Simulation summary

wurtzite AlN [P63mc], Be on Al's site next to a vacancy of N, charge -1, Cs symmetry, atom: the defect's Be, with 3 N as neighbours
functional: PBEsol at r2SCAN's lattice
largest wavenumber from the one-atom partial Hessian (rest of the lattice frozen): 669 cm⁻¹

h-BN [P63/mmc], B on N's site next to N on B's site, at the measured lattice, charge 0, C1 but nearly Cs symmetry, atom: the defect's B, with 2 N and 1 B as neighbours
functional: DFT-r2SCAN
largest wavenumber from the one-atom partial Hessian (rest of the lattice frozen): 1361 cm⁻¹
Einstein wavenumber along the intermediate principal axis (all other atoms fixed): 995 cm⁻¹
lowest principal Einstein frequency of the atom with the rest of the lattice held fixed: 458 cm⁻¹

4H-SiC, phosphorus–titanium defect pair (P_C–Ti_Si), 4H polytype, charge 0, Cs but nearly C3v symmetry, atom: the defect's P, with 3 Si and 1 Ti as neighbours
functional: PBEsol at r2SCAN's lattice
largest wavenumber from the one-atom partial Hessian (rest of the lattice frozen): 437 cm⁻¹